crystal	theory	least vertical distance from the electrons' band to the next, near its edge, in HSE06, up to 5 eV [eV]
kesterite Ag<sub>2</sub>ZnSnTe<sub>4</sub>	hybrid DFT (HSE06)	1.54